With PBEsol ΔSCF on r²SCAN+rVV10 geometries, we obtain for a C atom (in C8H11O2Si; bonded to 2 C and Si) of the adsorbed product of the step O-H* + SiPh(OMe)3 → O-SiPh(OMe)2* + MeOH on hydroxyl-covered (0001) face of alpha-Al2O3 bearing 15.3 bridged OH groups per square nanometre (coverage 0.73 × 10¹⁴ cm⁻²) (remark: not checked against measurements; the product may have lower forms) a core-level C 1s binding-energy shift (relative to C bonded to 2 C and Si in gaseous SiPh(OMe)3) of -0.83 eV.
With r²SCAN ΔSCF on r²SCAN+rVV10 geometries, we obtain for a Zr atom (bonded to 4 N, and to O of the surface) of intact adsorbed Zr(NMe2)4 on am-HfO2 with a surface OH concentration of 6.7 per nm² (coverage 0.84 × 10¹⁴ cm⁻²) (remark: its lab check passed, but had no case like this; one small patch, and a learned potential made the glass; its calibration, in a metal, may not carry over; at best metastable, as a reacted form is lower; a bond of the surface opens; less sure for a transition metal in a compound) a Zr 3d5/2 binding energy (referenced to the vacuum level of the adsorbate-free surface, calibrated to one measured line) of 185.18 eV.
With DD-PBE0 on r²SCAN geometries, we obtain for Cu_i in amorphous CaMgSi2O6 (q = +2, midgap Fermi level, mean over the most stable site in each supercell) (remark: not checked against measurements; a learned potential made the glass) an incorporation energy relative to an isolated Cu atom of -2.16 eV.
With HSE06-D3(BJ)//r²SCAN+rVV10, we obtain for the reaction O-H* + RuCp2 → O-Ru(C5H5)* + CpH (RuCp2 = bis(cyclopentadienyl)ruthenium) at a full inhibitor layer of butylphosphonic acid (bound by BuPO3H2 + OH* → PC4H10O3* + H2O; 3.4 per nm²), less one molecule per cell, on amorphous SiO2 film surface with an areal OH density of 4.1/nm² (1.45 nm² periodic slab model) (remark: not checked against measurements; one patch of a glass that a learned potential made; the separated products may be too high; the slab has a lower form) an overall energy change of reaction from isolated reactants to isolated products of 2.09 eV.
Calculations on the aqueous equilibrium [TaO(OH)3(H2O)2] + NCS⁻ + H⁺ ⇌ [Ta(NCS)(OH)4(H2O)] + H2O (ligand, in any protonation state: thiocyanate) with r²SCAN-D4/SMD//B3LYP-D4 with no outer waters and a literature proton hydration energy (remark: not checked against measurements, and ωB97M-V/SMD's mean absolute error on binding constants is 8.1 log units) yield a log10 equilibrium constant (25 °C) of 9.5.
Calculations on a Ga atom (neighbours O at 1.83, 1.85 and 1.88 Å; H at 1.60 Å; nearest metal Ga at 3.10 Å; 1.6 Å from the defect) at an O vacancy holding one H (charge 0; as H on metal; the missing O was bonded to 2 In and 2 Ga; nearest metals Ga at 1.9 Å, Ga at 2.1 Å, In at 2.2 Å, In at 2.6 Å and Ga at 3.4 Å) in amorphous In-Ga oxide (In:Ga = 2:1) with LAK on r²SCAN geometries (remark: a learned potential made the glass; it may ionize in a larger cell; this form is never the stable one in HSE06) yield a site-projected s spin magnetisation (PAW sphere) of 0.020 electrons, a p-projected spin density integrated over the atomic PAW sphere of 0.025 electrons and a d component of the site-projected spin magnetisation (PAW sphere) of 0.002 electrons.
With rev-vdW-DF2//r²SCAN+rVV10, we obtain for initially clean AlN(10-10) with 9.7 adsorbed HF molecules per nm² (in-plane supercell area: 0.93 nm2) (remark: a rebuilt layer, which a real surface needn't reach) a change in vacuum level on surface modification, aligned to the potential in the slab interior of 1.00 eV.
Calculations on the reaction CN* → C* + N* on N-terminated ε-TaN(10-11) with optB88-vdW//rev-vdW-DF2 (remark: the same calculation in rev-vdW-DF2 missed its lab check) yield an activation barrier relative to the adsorbed reactant of 2.18 eV.
Calculations on the reaction [C2H3O2]* + Hf(MeCp)2Me(OMe) → Me* + [C2H3O2]Hf(MeCp)2(OMe)* (Hf(MeCp)2Me(OMe) = methoxo(methyl)bis(methylcyclopentadienyl)hafnium) at a full inhibitor layer of acetic acid (bound by AcOH → C2H3O2* + ½ H2; 7.6 per nm²), less one molecule per cell, on bare Ru(0001) slab (1.57 nm² periodic slab model) with optB88-vdW//r²SCAN+rVV10 (remark: not checked against measurements; a higher saddle may lie on the way; an unconfirmed saddle) yield a TS energy relative to separated reactants of 1.72 eV and an activation barrier from the adsorbed state of 2.54 eV.
With r²SCAN, we obtain for HfO2 (polar orthorhombic, No. 29) doped with La and Nb on 6.25% and 6.25% of the cation sites respectively (no applied stress, Hf28La2Nb2O64 quasirandom supercell (one configuration), homogeneous reversal via polar-spacer layer interchange) (remark: not checked against measurements; another path to the same state is lower) a transition-state energy for polarization switching, relative to the initial polar state of 42.0 meV per formula unit.
Calculations on the etch reaction LaF3(s) + THF(g) → LaF3(THF)(g) of LaF3 in its bulk form in P-3c1 with RPBE//r²SCAN+rVV10 (remark: only r2SCAN+rVV10 has a lab check's verdict) yield a ΔE_rxn per atom removed (overall reaction) of 1.69 eV.
With PBEsol, we obtain for N atoms dispersed at random in the lattice interstices of hexagonal cobalt metal in #194 (c = 3.1/100 per lattice site, FM starting guess) an approximate percentage of the projected density of states at E_F on Co atoms of 100 % and an approximate percentage of the projected density of states at E_F on N atoms of 0.0 %.
Calculations on orthorhombic NbVP in #62 (r2SCAN-optimized geometry with lattice parameters b < a < c) with PBEsol yield a resistivity–mean free path product for transport along a, constant-λ approximation of 9.07 ×10⁻¹⁶ Ω m², a ρλ along the b axis at constant λ of 12.7 ×10⁻¹⁶ Ω m², a ρ₀λ product along c (constant mean free path approximation) of 13.9 ×10⁻¹⁶ Ω m² and a ρ_0λ from the directionally averaged conductivity in the constant-mean-free-path approximation of 11.5 ×10⁻¹⁶ Ω m².
With LAK on r²SCAN geometries, we obtain for an O atom (bonded to 3 In at 2.09 to 2.15 Å) in amorphous In-Ga-Zn-O (In:Ga:Zn = 3:1:1) (quenched sample no. 3, free of defects) (remark: such values missed their lab check; a learned potential made the glass) a ¹⁷O quadrupole coupling C_Q (eQV_zz/h) of 3.64 MHz.
Calculations on Pt on a lattice site in elemental silicon (spin state with total moment 0 μB for defect charge +2 and 1 μB for defect charge +1) with HSE06 yield a (+2/+1) level relative to the valence band maximum of 0.04 eV and a (+2/+1) level's depth below the conduction band minimum of 1.10 eV. When Si (Fd-3m) is measured, the defect level above the valence band is 70 meV (for Pt, double donor, ++/+, approximate) and the defect level above the valence band is 0.09 eV (single crystal, for Pt, double donor, +/++, substitutional, DLTS).
With r²SCAN, we obtain for an unsupported (101) film with a thickness of 0.75 nm, made of tetragonal copper dialuminide in #140 (12 atomic planes, both sides ending in Al 0.34 Å above the adjacent Cu plane as cut, ordered H overlayer adsorbed on the upper side at 4.3 atoms nm⁻², current in the [1-1-1] direction at 300 K) (remark: not checked against measurements) a ballistic electrical conductance per unit width with a rigid -0.2 eV shift of the Fermi level of 4.85 G₀/nm, a ballistic electrical conductance per unit width with a rigid -0.1 eV shift of the Fermi level of 4.44 G₀/nm, a ballistic electrical conductance per unit width with a rigid +0.1 eV shift of the Fermi level of 4.95 G₀/nm and a ballistic electrical conductance per unit width with a rigid +0.2 eV shift of the Fermi level of 4.33 G₀/nm.
Calculations on one antimony atom on free-standing monolayer 1H-TaS2 with one tantalum vacancy (at its adsorption site) with rev-vdW-DF2 yield a Q_B(Sb) of 1.07 e, a Hirshfeld-partitioned spin magnetization on Sb of 0.00 Bohr magnetons, a M_tot of 0 Bohr magnetons and a shortest antimony–sulfur distance of 2.48 Å.
Calculations on an O atom (neighbours Ga at 1.87 Å (which has 4 O), Ga at 1.89 Å (5 O), In at 2.02 Å (5 O)) in amorphous InGaO_x (In/Ga = 1/1) (pristine structure from quench run 3, 1 eV line broadening, absolute energy scale set by the measured peak of ZnO) with LAK with a full core hole on r²SCAN geometries (remark: such values missed their lab check; a learned potential made the glass) yield a X-ray absorption onset E_onset at the O K edge (0.25 Mb criterion) of 532.13 eV, an intensity-weighted mean energy of the O K-edge absorption (528–548 eV) of 538.84 eV, a location of the 1st of 5 maxima in the O K-edge absorption cross-section of 534.5 eV, a hν at the 2nd of 5 O K-edge absorption maxima of 536.9 eV, an O K-edge photoabsorption peak location (no. 3 of 5) of 539.9 eV and a position of the 4th of 5 absorption peaks at the O K edge of 544.5 eV.
Calculations on N2(ads) on Rh(111) with r²SCAN+rVV10//rev-vdW-DF2 (remark: the same calculation in rev-vdW-DF2 missed its lab check on binding energies; the slab's lower magnetic state isn't used) yield a Gibbs adsorption energy within the harmonic approximation at 200 °C and 10 Pa of 0.34 eV, a Gibbs adsorption energy within the harmonic approximation at 300 °C and 10 Pa of 0.56 eV and a Gibbs adsorption energy within the harmonic approximation at 400 °C and 10 Pa of 0.77 eV.
Calculations on a coherent epitaxial W film on Rh(111) with PBEsol (remark: the same calculation in r2SCAN+rVV10 missed its lab check on wetting) yield a differential formation energy per atom of monolayer 1, unstrained bulk metal reference (wetting if negative) of 0.34 eV, a ΔE_f (ML 2) per atom vs. unstrained bulk metal of 0.41 eV, a ΔE_f (ML 3) per atom vs. unstrained bulk metal of 0.54 eV, a first-monolayer wetting energy per unit area relative to the bulk metal (negative = wetting) of 0.88 J m-2, an adsorption energy per atom of the first monolayer, free-atom reference (positive = exothermic) of 8.80 eV and an energy per atom to bury the first monolayer beneath the top substrate layer of -0.91 eV.
With CCSD(T)//ωB97X-D3(BJ), we obtain for the gas-phase dissociation ReO2(NMe2) → ReO(NMe2) + O (remark: not checked against measurements; some of this molecule's thresholds have a large triples correction) a dissociation energy at 0 K of 7.36 eV.
With ωB97M-V//ωB97X-D3(BJ), we obtain for the gas-phase dissociation PH2(NMe2)⁺ → PH2 + NMe2⁺ (remark: not checked against measurements; a ground state's spin is unsure; the ion is taken intact, though it has a lower isomer) a fragmentation energy at 0 K of 3.81 eV.
With rev-vdW-DF2, we obtain for one Cd atom on a free-standing trigonal-prismatic (1H) TaS2 monolayer missing one S atom from its upper face (remark: the same calculation in r2SCAN+rVV10 missed its lab check) a binding energy at the global-minimum site with respect to the free atom, positive if bound of 1.03 eV, a relative energy of the permeation transition state (reference: isolated atom) of 3.07 eV, an adsorption energy at the most stable site relative to bulk Cd, negative if more stable than the bulk of -0.19 eV, a relative energy of the pass-through transition state (zero: Cd atom in its bulk) of 3.91 eV, an energy at the most stable site relative to an adatom on the pristine sheet of -0.52 eV and an energy at the through-sheet saddle point with respect to an adatom on the defect-free sheet of 3.59 eV.
With r²SCAN-D4//ωB97X-D3(BJ), we obtain for the gas-phase dissociative ionization e⁻ + MgH(OiPr) → MgH + OiPr⁺ (rearranged) + 2 e⁻ (remark: not checked against measurements) a thermodynamic energy threshold E_thr at 0 K of 9.63 eV.